First-principles data

When the elementary step SiH(CH3)3* → Si(CH3)3* + H* on CH3-covered Ir(111) with 7.8 preadsorbed CH3 per nm² (slab area 1.03 × 10⁻¹⁴ cm² per cell) is calculated with rev-vdW-DF2 (remark: this method missed its lab check on clean surfaces' barriers; the barrier may be too high, as the path starts above the reactants' lowest state; the layer rearranges into a higher form than its reference, and a lower one may exist), the activation barrier relative to the adsorbed reactant is 1.48 eV and the transition-state energy relative to the gas-phase reactant is 1.18 eV.

We ran rev-vdW-DF2 on the reaction Rh(EtCp)(cod)* → Rh(cyclo[C(CHCH3)CHCHCHCH])(cod)* + H* on Rh(111) precovered with 5.7 NH per nm² (1.57 nm² cell, cod: 1,5-cyclooctadiene) (remark: this method missed its lab check on clean surfaces' barriers) and found that its activation barrier relative to the adsorbed reactant is 1.20 eV.